Crystal; Method; Remark; Adatom hop rate per path along the easy diffusion direction at 25 °C [s⁻¹]; Adatom hop rate per path along the easy diffusion direction at 100 °C [s⁻¹]; Adatom hop rate per path along the easy diffusion direction at 250 °C [s⁻¹]; Adatom hop rate per path along the easy diffusion direction at 400 °C [s⁻¹]
isolated Ti adatom on fully H-terminated diamond(111), one H per top C atom; transition-state theory on r²SCAN+rVV10; "this method missed its lab check on barriers; a barrier under about 0.01 eV isn't resolved; the prefactor is assumed, and may be tenfold off; only a scale, as the barrier is under 3 kT"; 5.5e+12; 7.1e+12; 1e+13; 1.3e+13